vdW-DF-C09 gives a neutral Cd interstitial in Cd4Te3Se [P-43m] (32-atom cell) a maximum local spin moment of 0.000 μB.

DFT-r2SCAN gives nitrogen substituting for oxygen in α-PbO2-type germanium dioxide [Pbcn] (sublattice concentration 1/16) (remark: doubtful) a maximum local spin moment of 0.620 μB.